Relaxed structures from a DFT study of interstitial B at the coincidence interface of Al-terminated θ-CuAl2(001) with N-terminated WC-type TaN(0001)

They can include metastable forms and reference structures, such as a clean host or a free molecule. Learned potentials proposed many of the starting structures, and made any amorphous part.

A slab (Al70BCu35N60Ta45), relaxed in r2SCAN with the first 48 atoms held:
211
Lattice="6.0007 6.0007 0 -12.0015 6.0007 0 0 0 35.67" pbc="T T F"
Ta 0.441 1.294 13.439
Ta 2.414 3.296 13.401
Ta -6.003 5.741 13.444
Ta -8.792 6.501 13.379
Ta -3.972 7.672 13.428
Ta -4.737 10.483 13.443
Ta -2.379 2.1 13.466
Ta -5.167 2.895 13.484
Ta -0.363 4.107 13.478
Ta -3.17 4.881 13.535
Ta 4.445 5.267 13.467
Ta 1.62 6.073 13.479
Ta -1.151 6.881 13.515
Ta -6.811 8.509 13.485
Ta -2.006 9.705 13.464
N 0.851 2.896 14.829
N -1.916 3.66 14.823
N -4.884 4.519 14.79
N -7.643 5.353 14.808
N 0.045 5.705 14.819
N -10.351 6.089 14.806
N -2.757 6.54 14.824
N -5.588 7.357 14.766
N 2.057 7.645 14.844
N -8.462 8.091 14.787
N -3.585 9.213 14.848
N -1.157 0.886 14.882
N 2.834 4.846 14.869
N -6.291 10.122 14.871
N -0.752 8.518 15.038
Al -6.489 4.3 15.822
Al -5.239 8.851 15.843
Al -0.708 2.571 15.868
Al 3.184 6.413 15.864
Al -8.789 6.513 15.942
Al -2.411 8.03 15.896
Al -5.866 11.696 15.854
Al 2.431 3.262 15.98
Cu -4.394 6.072 15.993
Al 0.871 7.958 16.275
Cu -2.256 4.601 16.615
Al 0.235 5.35 16.665
Al -6.303 6.619 17.544
Al -4.516 4.263 17.617
Cu -1.063 0.654 17.703
Cu -2.762 2.56 17.84
Cu -3.429 9.233 17.809
Cu -8.434 8.206 17.868
B -7.203 6.928 6.006
N -8.229 7.952 6.342
N -7.562 5.54 6.354
N -5.816 7.285 6.358
N -1.235 0.954 6.513
N 0.822 2.958 6.504
N -2.007 3.75 6.532
N -4.822 4.544 6.546
N 2.764 4.901 6.508
N -0.044 5.765 6.539
N -10.414 6.163 6.518
N -2.872 6.558 6.515
N 1.973 7.73 6.531
N -0.835 8.594 6.511
N -3.649 9.37 6.467
N -6.444 10.134 6.524
Ta 0.399 1.323 7.559
Ta -2.402 2.122 7.593
Ta -5.197 2.895 7.591
Ta 2.494 3.226 7.566
Ta -0.361 4.095 7.574
Ta -3.175 4.916 7.595
Ta 4.397 5.321 7.568
Ta 1.625 6.083 7.575
Ta -1.217 6.939 7.567
Ta -4.051 7.732 7.552
Ta -2.012 9.769 7.551
Ta -4.791 10.51 7.56
Ta -5.935 5.654 7.653
Ta -8.878 6.485 7.667
Ta -6.766 8.597 7.676
N -1.18 0.896 9.14
N 0.829 2.901 9.119
N 2.821 4.893 9.124
N -7.582 5.286 9.122
N -5.57 7.303 9.127
N -8.383 8.105 9.126
N -0.768 8.486 9.147
N -3.559 9.279 9.113
N -1.972 3.692 9.155
N -4.766 4.487 9.169
N 0.03 5.692 9.151
N -10.393 6.092 9.162
N -2.765 6.486 9.15
N 2.029 7.691 9.154
N -6.376 10.109 9.17
Ta 0.419 1.295 10.546
Ta 2.422 3.299 10.533
Ta -8.774 6.491 10.541
Ta -3.965 7.684 10.54
Ta -1.966 9.683 10.543
Ta -2.374 2.093 10.569
Ta -5.172 2.888 10.578
Ta -0.374 4.095 10.562
Ta -3.169 4.889 10.586
Ta 4.426 5.297 10.559
Ta -5.972 5.692 10.558
Ta 1.626 6.094 10.563
Ta -1.168 6.889 10.572
Ta -6.774 8.494 10.562
Ta -4.771 10.488 10.551
N -1.176 0.891 11.994
N 0.821 2.893 11.977
N -1.979 3.699 12.022
N -4.777 4.497 12.024
N 2.833 4.899 11.991
N -7.579 5.29 11.98
N 0.025 5.701 12.015
N -10.391 6.095 11.971
N -2.763 6.48 12.021
N -5.587 7.308 11.981
N 2.021 7.699 12.016
N -8.381 8.105 11.969
N -0.774 8.499 12.017
N -3.568 9.287 11.98
N -6.373 10.099 11.999
Cu -10.682 7.284 17.732
Cu 2.154 6.401 18.083
Cu -0.39 3.391 18.165
Cu -6.93 3.859 18.214
Cu -3.798 6.684 18.246
Cu -6.063 9.099 18.195
Al -8.784 5.524 18.518
Al 3.877 4.615 18.899
Al -2.347 4.73 19.226
Al -1.692 7.648 19.212
Al -5.493 11.423 19.324
Al 0.281 5.65 19.524
Al 1.731 2.966 19.608
Al -4.434 2.517 19.696
Al -1.49 1.474 19.81
Al -5.577 5.439 19.808
Al -7.309 7.45 19.907
Al -4.367 8.601 19.93
Cu -0.542 3.57 20.628
Cu 2.421 6.339 20.593
Cu -9.593 6.627 20.553
Cu -6.543 3.355 20.675
Cu -3.499 6.404 20.709
Cu -6.493 9.554 20.72
Al -7.618 5.441 21.805
Al 4.486 5.507 21.819
Al 0.421 1.459 21.864
Al -2.675 2.542 21.907
Al -1.503 5.527 21.905
Al -2.567 8.496 21.926
Al -4.481 10.479 21.932
Al -4.524 4.37 22.01
Al 1.466 4.441 21.974
Al -5.651 7.375 22.038
Al 0.392 7.397 21.956
Al -8.623 8.561 22.029
Cu -0.569 3.477 23.031
Cu -6.588 3.466 23.119
Cu -9.589 6.478 23.129
Cu -3.553 6.463 23.104
Cu 2.395 6.46 23.115
Cu -6.54 9.477 23.237
Al -1.611 1.52 24.066
Al 3.38 4.424 24.118
Al -5.716 11.629 24.133
Al -2.642 4.371 24.179
Al -8.615 4.47 24.195
Al 0.324 5.478 24.227
Al -4.519 8.504 24.248
Al -4.619 2.457 24.337
Al 1.481 2.474 24.334
Al -5.606 5.493 24.301
Al -7.588 7.396 24.326
Al -1.577 7.453 24.288
Cu -0.537 3.417 25.51
Cu -3.574 6.53 25.548
Cu -6.648 3.402 25.59
Al 2.525 6.361 25.829
Al -6.585 9.74 25.982
Cu -2.824 2.71 26.164
Al -10.066 5.915 26.23
Cu -5.776 7.366 26.271
Al -0.767 0.952 26.421
Cu 2.831 4.078 26.488
Al -3.167 9.183 26.487
Al -7.379 5.497 26.581
Al -4.676 4.489 26.734
Al -2.025 5.039 26.72
Cu 0.414 5.389 26.715
Cu -8.279 7.778 26.744
Cu 1.277 2.245 26.826
Cu -1.474 7.399 26.869
Cu 0.986 7.89 27.053
Al -3.721 6.946 28.064
Al -0.5 3.373 28.168
Al -0.765 9.303 28.244
Al 4.536 5.062 28.3
Al -4.789 10.227 28.367
Al -2.688 1.699 28.513
Al -6.55 8.226 28.593
Al 1.837 5.465 28.713
Al 0.555 0.869 28.805
Al 2.712 2.916 28.835
Al -0.851 6.092 28.934
Al -8.693 6.202 28.867
Al -5.857 5.639 29.049
Al -3.162 4.339 29.146

A slab (Al70BCu35N60Ta45), relaxed in r2SCAN with the first 48 atoms held:
211
Lattice="6.0007 6.0007 0 -12.0015 6.0007 0 0 0 35.67" pbc="T T F"
Ta 0.441 1.294 13.439
Ta 2.414 3.296 13.401
Ta -6.003 5.741 13.444
Ta -8.792 6.501 13.379
Ta -3.972 7.672 13.428
Ta -4.737 10.483 13.443
Ta -2.379 2.1 13.466
Ta -5.167 2.895 13.484
Ta -0.363 4.107 13.478
Ta -3.17 4.881 13.535
Ta 4.445 5.267 13.467
Ta 1.62 6.073 13.479
Ta -1.151 6.881 13.515
Ta -6.811 8.509 13.485
Ta -2.006 9.705 13.464
N 0.851 2.896 14.829
N -1.916 3.66 14.823
N -4.884 4.519 14.79
N -7.643 5.353 14.808
N 0.045 5.705 14.819
N -10.351 6.089 14.806
N -2.757 6.54 14.824
N -5.588 7.357 14.766
N 2.057 7.645 14.844
N -8.462 8.091 14.787
N -3.585 9.213 14.848
N -1.157 0.886 14.882
N 2.834 4.846 14.869
N -6.291 10.122 14.871
N -0.752 8.518 15.038
Al -6.489 4.3 15.822
Al -5.239 8.851 15.843
Al -0.708 2.571 15.868
Al 3.184 6.413 15.864
Al -8.789 6.513 15.942
Al -2.411 8.03 15.896
Al -5.866 11.696 15.854
Al 2.431 3.262 15.98
Cu -4.394 6.072 15.993
Al 0.871 7.958 16.275
Cu -2.256 4.601 16.615
Al 0.235 5.35 16.665
Al -6.303 6.619 17.544
Al -4.516 4.263 17.617
Cu -1.063 0.654 17.703
Cu -2.762 2.56 17.84
Cu -3.429 9.233 17.809
Cu -8.434 8.206 17.868
N -1.25 0.968 6.515
N 0.751 2.969 6.51
N -2.046 3.766 6.535
N -4.841 4.563 6.535
N 2.753 4.971 6.513
N -7.643 5.363 6.508
N -0.045 5.766 6.534
N -10.449 6.167 6.499
N -2.842 6.563 6.536
N -5.645 7.365 6.512
N 1.956 7.767 6.533
N -8.447 8.169 6.498
N -0.841 8.562 6.533
N -3.644 9.365 6.512
N -6.45 10.17 6.506
Ta 0.403 1.315 7.564
Ta -2.394 2.114 7.592
Ta -5.192 2.912 7.6
Ta 2.405 3.317 7.561
Ta -0.393 4.114 7.589
Ta -3.191 4.912 7.605
Ta 4.405 5.317 7.573
Ta -5.994 5.714 7.578
Ta 1.607 6.115 7.591
Ta -8.796 6.516 7.553
Ta -1.191 6.912 7.603
Ta -3.994 7.715 7.578
Ta -6.795 8.516 7.566
Ta -1.992 9.714 7.578
Ta -4.796 10.515 7.564
N -1.177 0.893 9.141
N 0.822 2.896 9.135
N 2.827 4.899 9.139
N -7.568 5.285 9.136
N -10.377 6.09 9.124
N -5.571 7.291 9.14
N -8.372 8.095 9.124
N -3.567 9.287 9.14
N -6.373 10.092 9.134
N -1.975 3.694 9.162
N -4.768 4.488 9.163
N 0.028 5.695 9.161
N -2.766 6.486 9.165
N 2.027 7.694 9.161
N -0.768 8.487 9.162
Ta 0.423 1.292 10.541
Ta 2.426 3.294 10.535
Ta -8.775 6.49 10.525
Ta -6.774 8.494 10.546
Ta -4.773 10.489 10.542
Ta -2.374 2.093 10.571
Ta -5.172 2.892 10.581
Ta -0.375 4.093 10.568
Ta -3.172 4.889 10.588
Ta 4.429 5.293 10.554
Ta -5.972 5.692 10.555
Ta 1.628 6.094 10.569
Ta -1.17 6.891 10.585
Ta -3.97 7.686 10.554
Ta -1.968 9.687 10.557
N -1.175 0.89 11.993
N 0.82 2.891 11.978
N -1.981 3.698 12.025
N -4.779 4.498 12.026
N 2.834 4.899 11.992
N -7.58 5.293 11.98
N 0.025 5.701 12.019
N -10.387 6.095 11.968
N -2.763 6.479 12.026
N -5.59 7.309 11.982
N 2.022 7.7 12.018
N -8.379 8.103 11.964
N -0.774 8.499 12.023
N -3.571 9.29 11.986
N -6.373 10.095 11.997
Cu -10.679 7.261 17.716
Cu 2.147 6.407 18.078
Cu -0.39 3.382 18.166
Cu -6.934 3.859 18.221
Cu -6.064 9.096 18.194
Cu -3.794 6.683 18.252
Al -8.794 5.523 18.525
Al 3.857 4.607 18.887
Al -2.347 4.732 19.229
Al -1.691 7.649 19.231
Al -5.506 11.428 19.344
Al 0.281 5.634 19.509
Al 1.725 2.912 19.612
Al -4.444 2.534 19.701
Al -1.507 1.48 19.807
Al -5.576 5.431 19.814
Al -7.322 7.434 19.91
Al -4.367 8.585 19.929
Cu -0.544 3.563 20.625
Cu 2.401 6.355 20.579
Cu -9.596 6.588 20.592
Cu -6.55 3.357 20.703
Cu -3.506 6.395 20.735
Cu -6.5 9.543 20.705
Al -7.607 5.439 21.822
Al 4.457 5.492 21.779
Al 0.413 1.446 21.865
Al -2.689 2.558 21.906
Al 1.452 4.44 21.944
Al -1.516 5.512 21.915
Al -4.481 10.439 21.934
Al -4.536 4.385 22.04
Al -5.643 7.362 22.037
Al 0.374 7.391 21.954
Al -8.654 8.524 22.022
Al -2.561 8.471 21.955
Cu -0.567 3.465 23.031
Cu 2.385 6.459 23.086
Cu -6.564 3.442 23.164
Cu -9.63 6.43 23.191
Cu -3.557 6.45 23.151
Cu -6.574 9.45 23.215
Al -5.825 11.618 24.043
Al -1.668 1.561 24.093
Al 3.31 4.413 24.063
Al -8.564 4.421 24.169
Al -2.627 4.379 24.22
Al 0.303 5.482 24.197
Al -4.599 2.446 24.341
Al -7.604 7.351 24.272
Al -4.52 8.504 24.263
Al 1.463 2.455 24.357
Al -5.598 5.467 24.377
Al -1.605 7.468 24.367
Cu -0.532 3.422 25.517
Cu -3.634 6.491 25.615
Cu -6.579 3.425 25.669
Al 2.45 6.33 25.817
Al -6.751 9.726 25.883
Al -10.008 5.912 25.995
Cu -5.895 7.432 26.142
Cu -2.824 2.649 26.163
Al -0.775 0.692 26.345
Cu 2.608 4.001 26.404
Al -3.075 9.284 26.483
Al -7.337 5.526 26.689
Cu 0.313 5.462 26.695
Cu -8.39 7.766 26.677
Al -2.076 5.051 26.811
Cu 1.15 2.082 26.85
Cu -1.547 7.429 26.921
Al -4.665 4.483 27.007
Cu 0.983 7.896 27.186
Al -4.086 7.276 27.984
Al -0.543 3.377 28.141
B -2.872 3.472 28.152
Al -4.976 10.104 28.153
Al 4.413 4.809 28.29
Al -0.815 9.32 28.354
Al -2.574 1.394 28.472
Al -6.746 8.037 28.575
Al 1.768 5.338 28.677
Al -8.978 6.084 28.743
Al 0.305 0.786 28.834
Al 2.575 2.804 28.809
Al -0.746 6.307 28.975
Al -5.911 5.617 29.321
Al -3.215 5.12 29.473

A slab (Al70BCu35N60Ta45), relaxed in r2SCAN with the first 48 atoms held:
211
Lattice="6.0007 6.0007 0 -12.0015 6.0007 0 0 0 35.67" pbc="T T F"
Ta 0.441 1.294 13.439
Ta 2.414 3.296 13.401
Ta -6.003 5.741 13.444
Ta -8.792 6.501 13.379
Ta -3.972 7.672 13.428
Ta -4.737 10.483 13.443
Ta -2.379 2.1 13.466
Ta -5.167 2.895 13.484
Ta -0.363 4.107 13.478
Ta -3.17 4.881 13.535
Ta 4.445 5.267 13.467
Ta 1.62 6.073 13.479
Ta -1.151 6.881 13.515
Ta -6.811 8.509 13.485
Ta -2.006 9.705 13.464
N 0.851 2.896 14.829
N -1.916 3.66 14.823
N -4.884 4.519 14.79
N -7.643 5.353 14.808
N 0.045 5.705 14.819
N -10.351 6.089 14.806
N -2.757 6.54 14.824
N -5.588 7.357 14.766
N 2.057 7.645 14.844
N -8.462 8.091 14.787
N -3.585 9.213 14.848
N -1.157 0.886 14.882
N 2.834 4.846 14.869
N -6.291 10.122 14.871
N -0.752 8.518 15.038
Al -6.489 4.3 15.822
Al -5.239 8.851 15.843
Al -0.708 2.571 15.868
Al 3.184 6.413 15.864
Al -8.789 6.513 15.942
Al -2.411 8.03 15.896
Al -5.866 11.696 15.854
Al 2.431 3.262 15.98
Cu -4.394 6.072 15.993
Al 0.871 7.958 16.275
Cu -2.256 4.601 16.615
Al 0.235 5.35 16.665
Al -6.303 6.619 17.544
Al -4.516 4.263 17.617
Cu -1.063 0.654 17.703
Cu -2.762 2.56 17.84
Cu -3.429 9.233 17.809
Cu -8.434 8.206 17.868
N -1.25 0.968 6.515
N 0.751 2.969 6.51
N -2.046 3.766 6.535
N -4.841 4.563 6.535
N 2.753 4.971 6.513
N -7.643 5.363 6.508
N -0.045 5.766 6.534
N -10.449 6.167 6.499
N -2.842 6.563 6.536
N -5.645 7.365 6.512
N 1.955 7.767 6.533
N -8.447 8.169 6.498
N -0.841 8.562 6.533
N -3.644 9.365 6.512
N -6.45 10.17 6.506
Ta 0.403 1.315 7.564
Ta -2.394 2.114 7.592
Ta -5.192 2.912 7.6
Ta 2.405 3.318 7.561
Ta -0.393 4.114 7.589
Ta -3.191 4.912 7.605
Ta 4.405 5.317 7.573
Ta -5.994 5.714 7.578
Ta 1.607 6.115 7.591
Ta -8.796 6.516 7.553
Ta -1.191 6.912 7.602
Ta -3.994 7.715 7.578
Ta -6.795 8.516 7.566
Ta -1.992 9.714 7.578
Ta -4.796 10.515 7.564
N -1.177 0.893 9.141
N 0.822 2.896 9.135
N 2.827 4.899 9.139
N -7.568 5.285 9.136
N -10.377 6.09 9.124
N -5.571 7.291 9.14
N -8.372 8.095 9.124
N -3.567 9.287 9.14
N -6.373 10.092 9.134
N -1.975 3.694 9.162
N -4.768 4.488 9.163
N 0.027 5.695 9.161
N -2.766 6.486 9.165
N 2.027 7.694 9.161
N -0.768 8.487 9.162
Ta 0.423 1.292 10.541
Ta 2.426 3.294 10.535
Ta -8.775 6.49 10.525
Ta -6.774 8.494 10.546
Ta -4.773 10.489 10.542
Ta -2.374 2.093 10.57
Ta -5.172 2.892 10.581
Ta -0.375 4.093 10.568
Ta -3.172 4.889 10.588
Ta 4.429 5.293 10.554
Ta -5.972 5.692 10.555
Ta 1.628 6.094 10.569
Ta -1.17 6.891 10.585
Ta -3.97 7.686 10.554
Ta -1.968 9.687 10.557
N -1.175 0.89 11.993
N 0.82 2.891 11.978
N -1.98 3.698 12.025
N -4.778 4.498 12.026
N 2.835 4.899 11.992
N -7.58 5.293 11.98
N 0.025 5.701 12.019
N -10.387 6.095 11.968
N -2.764 6.479 12.026
N -5.59 7.309 11.982
N 2.022 7.7 12.018
N -8.379 8.103 11.964
N -0.774 8.499 12.023
N -3.571 9.29 11.986
N -6.374 10.095 11.997
Cu -10.685 7.293 17.74
Cu 2.155 6.395 18.084
Cu -0.389 3.392 18.169
Cu -6.931 3.862 18.211
Cu -3.786 6.678 18.233
Cu -6.066 9.104 18.19
Al -8.781 5.525 18.516
Al 3.885 4.615 18.902
Al -2.351 4.707 19.241
Al -1.69 7.647 19.196
Al -5.487 11.424 19.322
Al 0.273 5.659 19.53
Al 1.736 2.984 19.612
Al -4.417 2.495 19.704
Al -1.483 1.484 19.81
Al -5.577 5.437 19.802
Al -7.302 7.452 19.898
Al -4.371 8.582 19.918
Cu -9.588 6.636 20.544
Cu -0.525 3.575 20.646
Cu 2.435 6.303 20.589
Cu -6.529 3.344 20.668
Cu -3.495 6.392 20.696
Cu -6.485 9.556 20.712
Al -7.607 5.436 21.804
Al 4.506 5.511 21.827
Al 0.433 1.481 21.87
Al -2.655 2.535 21.916
Al -1.499 5.522 21.914
Al -2.559 8.486 21.914
Al -4.462 10.48 21.907
Al -4.518 4.359 22.004
Al 1.469 4.435 22.01
Al -5.645 7.365 22.017
Al 0.403 7.383 21.966
Al -8.606 8.56 22.018
Cu -6.59 3.459 23.111
Cu -0.553 3.497 23.07
Cu 2.416 6.436 23.112
Cu -9.57 6.481 23.111
Cu -3.55 6.45 23.084
Cu -6.52 9.479 23.226
Al -1.584 1.509 24.057
Al 3.386 4.376 24.116
Al -5.669 11.63 24.111
Al -2.645 4.357 24.169
Al -8.603 4.475 24.203
Al -4.487 8.497 24.19
Al -4.597 2.45 24.294
Al -5.622 5.48 24.291
Al 0.339 5.512 24.334
Al -7.599 7.408 24.33
Al -1.585 7.445 24.306
Al 1.467 2.432 24.383
Cu -0.524 3.444 25.549
Cu -3.59 6.479 25.522
Cu -6.694 3.392 25.605
Al 2.604 6.3 25.825
Al -6.487 9.728 25.942
Cu -2.768 2.645 26.176
Al -9.999 5.99 26.237
Cu -5.759 7.359 26.166
Al -0.633 0.928 26.366
Al -3.221 9.163 26.436
Cu 3.008 4.06 26.527
Al -7.335 5.473 26.626
Al -4.694 4.424 26.742
Al -2.053 5.032 26.69
Cu 0.914 7.839 26.685
Cu -8.216 7.763 26.763
Cu 1.29 2.424 26.935
Cu 0.444 5.332 26.929
Cu -1.579 7.428 26.927
Al -3.831 6.889 28.052
Al -0.85 3.149 28.158
Al 4.729 5.076 28.229
Al -4.689 10.167 28.375
Al -3.284 1.813 28.541
Al -6.412 8.069 28.541
B 0.794 6.765 28.576
Al -0.235 8.718 28.685
Al 0.686 0.833 28.763
Al 2.134 5.108 28.759
Al -8.649 6.047 28.898
Al -9.115 8.7 28.944
Al -1.149 5.957 29.012
Al -5.973 5.321 29.094
Al -3.292 4.391 29.248

A slab (Al70BCu35N60Ta45), relaxed in r2SCAN with the first 48 atoms held:
211
Lattice="6.0007 6.0007 0 -12.0015 6.0007 0 0 0 35.67" pbc="T T F"
Ta 0.441 1.294 13.439
Ta 2.414 3.296 13.401
Ta -6.003 5.741 13.444
Ta -8.792 6.501 13.379
Ta -3.972 7.672 13.428
Ta -4.737 10.483 13.443
Ta -2.379 2.1 13.466
Ta -5.167 2.895 13.484
Ta -0.363 4.107 13.478
Ta -3.17 4.881 13.535
Ta 4.445 5.267 13.467
Ta 1.62 6.073 13.479
Ta -1.151 6.881 13.515
Ta -6.811 8.509 13.485
Ta -2.006 9.705 13.464
N 0.851 2.896 14.829
N -1.916 3.66 14.823
N -4.884 4.519 14.79
N -7.643 5.353 14.808
N 0.045 5.705 14.819
N -10.351 6.089 14.806
N -2.757 6.54 14.824
N -5.588 7.357 14.766
N 2.057 7.645 14.844
N -8.462 8.091 14.787
N -3.585 9.213 14.848
N -1.157 0.886 14.882
N 2.834 4.846 14.869
N -6.291 10.122 14.871
N -0.752 8.518 15.038
Al -6.489 4.3 15.822
Al -5.239 8.851 15.843
Al -0.708 2.571 15.868
Al 3.184 6.413 15.864
Al -8.789 6.513 15.942
Al -2.411 8.03 15.896
Al -5.866 11.696 15.854
Al 2.431 3.262 15.98
Cu -4.394 6.072 15.993
Al 0.871 7.958 16.275
Cu -2.256 4.601 16.615
Al 0.235 5.35 16.665
Al -6.303 6.619 17.544
Al -4.516 4.263 17.617
Cu -1.063 0.654 17.703
Cu -2.762 2.56 17.84
Cu -3.429 9.233 17.809
Cu -8.434 8.206 17.868
N -1.25 0.968 6.514
N 0.751 2.969 6.51
N -2.046 3.766 6.535
N -4.841 4.563 6.535
N 2.753 4.971 6.513
N -7.643 5.363 6.508
N -0.045 5.766 6.534
N -10.449 6.167 6.498
N -2.842 6.563 6.536
N -5.645 7.365 6.512
N 1.955 7.767 6.533
N -8.447 8.169 6.498
N -0.841 8.562 6.533
N -3.644 9.365 6.512
N -6.45 10.17 6.506
Ta 0.403 1.316 7.564
Ta -2.394 2.115 7.592
Ta -5.192 2.912 7.6
Ta 2.405 3.318 7.561
Ta -0.393 4.114 7.589
Ta -3.191 4.912 7.605
Ta 4.405 5.317 7.573
Ta -5.994 5.714 7.578
Ta 1.607 6.115 7.591
Ta -8.796 6.516 7.553
Ta -1.191 6.912 7.602
Ta -3.994 7.715 7.578
Ta -6.795 8.516 7.565
Ta -1.993 9.714 7.578
Ta -4.796 10.516 7.564
N -1.177 0.893 9.141
N 0.822 2.896 9.135
N 2.827 4.899 9.139
N -7.568 5.285 9.136
N -10.377 6.09 9.124
N -5.57 7.291 9.14
N -8.372 8.095 9.124
N -3.567 9.287 9.14
N -6.373 10.092 9.133
N -1.975 3.694 9.162
N -4.768 4.488 9.163
N 0.027 5.695 9.161
N -2.766 6.486 9.165
N 2.027 7.694 9.161
N -0.768 8.487 9.161
Ta 0.423 1.292 10.541
Ta 2.426 3.294 10.534
Ta -8.775 6.49 10.524
Ta -6.774 8.494 10.546
Ta -4.773 10.489 10.542
Ta -2.374 2.093 10.57
Ta -5.172 2.892 10.581
Ta -0.375 4.094 10.568
Ta -3.172 4.889 10.588
Ta 4.429 5.293 10.554
Ta -5.972 5.692 10.555
Ta 1.628 6.094 10.569
Ta -1.17 6.891 10.585
Ta -3.97 7.686 10.554
Ta -1.968 9.687 10.557
N -1.175 0.89 11.993
N 0.82 2.891 11.977
N -1.98 3.698 12.025
N -4.779 4.498 12.026
N 2.834 4.899 11.992
N -7.58 5.293 11.98
N 0.025 5.701 12.019
N -10.387 6.095 11.968
N -2.763 6.479 12.026
N -5.59 7.309 11.982
N 2.022 7.7 12.018
N -8.379 8.103 11.964
N -0.774 8.499 12.023
N -3.571 9.29 11.986
N -6.373 10.096 11.997
Cu -10.688 7.279 17.689
Cu 2.16 6.402 18.074
Cu -0.374 3.377 18.154
Cu -6.934 3.87 18.22
Cu -3.801 6.692 18.247
Cu -6.07 9.101 18.218
Al -8.807 5.529 18.546
Al 3.859 4.599 18.92
Al -2.339 4.741 19.211
Al -1.691 7.648 19.217
Al -5.504 11.431 19.363
Al 0.298 5.639 19.502
Al 1.751 2.864 19.647
Al -4.437 2.517 19.689
Al -1.493 1.468 19.805
Al -5.586 5.438 19.818
Al -7.349 7.44 19.929
Al -4.362 8.609 19.943
Cu -0.53 3.569 20.591
Cu 2.433 6.33 20.578
Cu -6.539 3.347 20.685
Cu -3.51 6.402 20.719
Cu -9.585 6.545 20.659
Cu -6.49 9.527 20.765
Al 0.419 1.433 21.84
Al 4.493 5.486 21.838
Al -2.67 2.541 21.896
Al 1.499 4.424 21.937
Al -7.624 5.422 21.859
Al -1.495 5.532 21.865
Al 0.409 7.388 21.938
Al -2.568 8.497 21.933
Al -4.517 4.371 22.012
Al -5.63 7.346 22.047
Al -4.498 10.46 22.005
Al -8.616 8.496 22.09
Cu -0.566 3.504 22.975
Cu -6.571 3.472 23.134
Cu -3.536 6.428 23.134
Cu 2.428 6.431 23.092
Cu -9.607 6.424 23.268
Cu -6.509 9.442 23.276
Al -1.539 1.512 24.015
Al 1.403 2.497 24.207
Al -2.576 4.398 24.209
Al 3.398 4.36 24.174
Al 0.348 5.527 24.19
Al -1.569 7.468 24.23
Al -4.564 2.486 24.268
Al -8.585 4.388 24.272
Al -4.491 8.396 24.311
Al -5.745 11.59 24.295
Al -5.541 5.438 24.383
Al -7.5 7.332 24.366
Cu -0.491 3.512 25.422
Cu -6.566 3.36 25.622
Cu -3.455 6.39 25.613
Al 2.565 6.386 25.688
Al -9.798 6.395 25.94
Al -6.49 9.567 25.926
Cu -2.775 2.682 26.038
Cu -5.637 7.239 26.439
Al -0.707 1.315 26.504
Al -3.052 8.898 26.541
Al -7.409 5.44 26.61
B -5.622 11.448 26.58
Cu 1.426 2.669 26.725
Cu 3.191 4.311 26.653
Cu 0.57 5.347 26.71
Cu -1.276 7.21 26.682
Al -4.57 4.376 26.845
Cu -8.107 7.918 26.819
Al -1.883 4.818 26.95
Cu 1.139 7.833 27.187
Al -3.49 6.645 28.141
Al -0.687 9.202 28.227
Al -4.413 10.454 28.154
Al 4.926 5.218 28.314
Al -2.549 2.23 28.513
Al 2.235 5.792 28.528
Al 0.081 3.698 28.59
Al -6.344 8.438 28.635
Al 0.838 1.048 28.74
Al 2.848 3.102 28.861
Al -5.914 5.749 28.898
Al -0.485 6.398 28.887
Al -8.509 6.45 28.916
Al -2.389 4.63 29.649
